DFT results

Calculations on a Ga vacancy defect adjacent to a substitutional In impurity at the Ga site (v_Ga–In_Ga) in β-gallium oxide in No. 12 with HSE06 (remark: In_Ga–v_Ga(-3) may not be converged; In_Ga–v_Ga can rearrange into a lower defect) yield a (3−/2−) CTL above the VBM of 2.29 eV and a (3−/2−) CTL below the CBM of 1.89 eV.